DFT results

Compound; Case; Theory; Remark; Result
amorphous 1:1:2 indium-gallium-zinc oxide; 90 O atoms, defect-free, quenched sample 7; HSE06 on r2SCAN geometries; "such values missed their lab check; a learned potential made the glass"; "mean size of the quadrupole coupling C_Q of ¹⁷O (over all) 3.69 MHz; mean size of the quadrupole coupling C_Q of ¹⁷O (over the 40 bonded to 3 metals) 5.03 MHz; mean size of the quadrupole coupling C_Q of ¹⁷O (over the 49 bonded to 4 metals) 2.58 MHz"
amorphous 1:4:1 indium-gallium-zinc oxide; 102 O atoms, defect-free, quenched sample 8; r²SCAN; "such values missed their lab check; a learned potential made the glass"; "mean size of the quadrupole coupling C_Q of ¹⁷O (over all) 4.52 MHz; mean size of the quadrupole coupling C_Q of ¹⁷O (over the 77 bonded to 3 metals) 5.08 MHz; mean size of the quadrupole coupling C_Q of ¹⁷O (over the 25 bonded to 4 metals) 2.79 MHz"